Compound  Space group  Method  Work function φ [eV]
(1 1 1)-oriented RhCr₃N surface  Pm3̄m, #221  r2SCAN meta-GGA  4.88
(1 3 1)-oriented Ti₅ScN₆ surface  C2/m, #12  r2SCAN meta-GGA  2.55
(1 3 0)-oriented AlTi₃O surface  Cmcm, #63  r2SCAN meta-GGA  3.91
(1 1 2)-oriented Ni₂CeSi₂ surface  I4/mmm, #139  r2SCAN meta-GGA  3.95